ZnSnO$_3$ (R3c), +2% biaxial strain in the (0001) plane by PBE+D3(BJ) => strain energy 9.060 meV/atom, average in-plane stress (tensile positive) 6.215 GPa
W2MoO9 (Cmmm), +3% biaxial strain in the (001) plane by DFT (PBEsol) => strain energy 34.82 meV/atom, average in-plane stress (tensile positive) 12.34 GPa
A7 Sb, +2% uniaxial strain along [11-20], other dimensions held by PET-OMAD-S (machine-learned potential) => strain energy 3.125 meV/atom, longitudinal stress in uniaxial tension (+) or compression (−) 1.625 GPa
CsGaTe$_2$ (C2/c), -3% biaxial strain in the (010) plane by PET-MAD-S 1.6 (machine-learned potential) => strain energy 7.696 meV/atom, average in-plane stress (tensile positive) -1.088 GPa